{"formula": "Ni at the Σ11 (332)[1-10] STGB in bcc Mo", "case": "substituting on the most compressed Mo site, one solute atom per 0.93 nm²", "xc": "DFT-r2SCAN", "remark": "this method missed its lab check", "segregation energy from a substitutional site in bulk Mo (negative if bound) [eV]": -0.41}
{"formula": "Hf at the Mo/TiN coincidence phase boundary, (110) plane of Mo against the N-terminated (111) plane of TiN", "case": "substituting on the most open Mo site, one solute atom per 0.98 nm², matched at 14:13 surface cells, rotated by 0.8°, TiN strained by 0.2% and -2.7%", "xc": "DFT-r2SCAN", "remark": "not checked against measurements; an idealized interface, with no sites tried inside the TiN", "segregation energy from a substitutional site in bulk Mo (negative if bound) [eV]": -0.07}
{"formula": "Zn at the Mo(110)/TaN(0001) coincidence interface with Ta-terminated WC-type TaN", "case": "substituting on the most open Mo site, one solute atom per 1.05 nm², matched at 15:14 surface cells, rotated by 0.4°, TaN strained by 1.4% and -0.7%", "xc": "DFT-r2SCAN", "remark": "not checked against measurements; an idealized interface, with no sites tried inside the TaN", "segregation energy from a substitutional site in bulk Mo (negative if bound) [eV]": -0.01}
{"formula": "Si at the coincidence interface of Mo(110) with bcc Ta(110)", "case": "substituting on the most compressed Mo site, one solute atom per 0.63 nm², matched at 9:8 surface cells, rotated by 19.5°, Ta strained by 1.1% and 1.1%", "xc": "DFT-r2SCAN", "remark": "not checked against measurements; an idealized interface, with no sites tried inside the Ta; an atom of the conductor has entered the other material", "segregation energy from a substitutional site in bulk Mo (negative if bound) [eV]": -0.01}